Calculated properties

Si(100)-(2×1) surface made up of H–Si–Si–OH dimers with all OH groups on one side of the row, band of the antisymmetric deformation of CH3 bonded to N (the higher in wavenumber of 2 such; 3 modes per cell) at the reacting site after the step O-H* + Hf(NEtMe)4 → O-Hf(NEtMe)3* + HNEtMe, supercell cross-section 1.2 nm²; rev-vdW-DF2 (remark: not checked against measurements; the product may have lower forms); IR intensity per cell with the field normal to the surface 5.4 km/mol
bare α-quartz SiO2(0001), closed by siloxane bridges, band of the torsion of CH3 bonded to N (one mode per cell) at the reacting site after the step Hf(NEtMe)4 → Hf(NEtMe)3* + NEtMe*, supercell cross-section 1.4 nm²; r2SCAN+rVV10 (remark: not checked against measurements; the product may have lower forms; less sure, as it couples to atoms that were held); IR intensity per cell with the field normal to the surface 1.3 km/mol